Simulation summary

Formula; Space group; Functional; Density of states N(E) averaged over approximately E_F ± 0.2 eV [states/eV per atom]
PdSn4; P4/nbm; HISS; 0.391